We ran HSE06 on trigonal As2TiZr(11-20) [P-3m1] (9.2 Å thick film) and found that its work function is 4.0 eV.

We ran PBEsol on hexagonal B6MoZr2(10-10) [P6/mmm] (13.9 Å thick film) and found that its work function is 4.2 eV.